Formula	Symmetry	Theory	Tuned share of exact exchange at short range [%]	Spread of the Wannier function that it's tuned on [Å²]
Hf₂As₄O₁₃F₂	C2	an optimally tuned hybrid (PBE-based)	31.9	1.75